With r2SCAN meta-GGA, we obtain for ZrCuSiAs-type LaZnAsO in P4/nmm a constant-volume specific heat capacity at 298 K of 0.308 J/g·K.